First-principles data

When GeN$_2$OSi (space group P2$_1$) (+1% biaxial strain in the (100) plane) is calculated with DFT-PBEsol, the longest distance from N to its first shell of neighbours is 1.839 Å and the strain normal to the (100) plane is -0.535 %.